Computed values

formula & symmetry & system & functional & remark & result \\
\hline
Pd6NiIn5 & No. 71 & (0 0 1) slab, 19.4 Å slab & HSE06 & - & work function φ 4.34 eV \\
ZrSiO4 (zirconium silicate) & No. 141 & Rh on the Si site, 1/6 substitution & r2SCAN+D3(BJ)-ATM & - & total magnetic moment per cell 1 Bohr magnetons; highest spin moment of any atom 0.504 Bohr magnetons \\
MgCdCu2O4 & No. 65 & - & SevenNet-0 (machine-learned potential) & - & mean atomic volume 10.6 Å3/atom \\
Cd4ZnHgS6 & No. 8 & - & vdW-DF3-opt2 & - & hole effective mass mh* harmonically averaged over directions 0.231 m_0; ΔE_mix vs. Imm2 Cd2HgS3 and Imm2 Cd2ZnS3 2.13 meV/atom \\
Pb3CdSnTe5 & No. 8 & - & HISS & doubtful & average electron effective mass 0.13 m_0 \\
Mg3Ag3Sn & No. 176 & neutral Mg vacancy, 28-atom host supercell, chemical potentials taken from the elemental phases & r2SCAN+SOC & doubtful: it includes the strain energy of another functional's geometry & ΔEf 0.69 eV \\
Cd6SSe4Te & No. 8 & neutral Cd vacancy (site 5 of 6), 36-atom host supercell, chemical potentials taken from the elemental phases & r2SCAN & - & ΔEf 3.63 eV \\
MgGe2I6 & No. 12 & - & LDA & doubtful: it includes the strain energy of another functional's geometry & E_f -0.93 eV per atom \\
Cd2Zn2Se3Te & No. 160 & (11-20) slab, 4.2 Å slab & HISS+SOC & - & EA 3.28 eV \\
Y2AgZn4Al3 & No. 115 & neutral Zn vacancy (site 2 of 3), supercell size: 30 atoms & r2SCAN & - & avg. 1NN radial relaxation around the defect (+ outward, − inward) -0.560 Å; largest displacement magnitude among host-lattice atoms 0.562 Å \\
Ru4Sb3AsS4 & P1 & - & HSE06 & - & theoretical band-gap energy 1.65 eV \\
Co2NiCu & No. 119 & - & EAM (force field) & - & elastic constant C44 105.7 GPa; Poisson's ratio from the Hill-averaged bulk and shear moduli 0.319; speed of sound (longitudinal, polycrystalline) 5.391 km s⁻¹; transverse wave speed cT in a polycrystalline solid 2.780 km s⁻¹; elastic Debye temperature θD 413.9 K \\
Cd4Sn5GeO16 & P-1 & neutral O vacancy (site 8 of 8), 26-atom cell & HSE06 & - & theoretical maximum bandgap in the neighbourhood of the Fermi energy 1.879 eV; theoretical HOMO-LUMO energy gap ΔEHL 1.879 eV \\
Sr2Zn3Al4Si & No. 115 & neutral H at an interstitial site, supercell size: 30 atoms & AM05 & - & density of states N(E) averaged over approximately EF ± 0.4 eV 0.304 states/eV per atom \\
Zr5BN4 & No. 87 & neutral N vacancy, supercell size: 30 atoms & PBEsol & - & density of states N(E) averaged over approximately EF ± 0.4 eV 0.288 states/eV per atom \\
InAl2BP4 & No. 38 & - & HSE06 & - & B0 90 GPa \\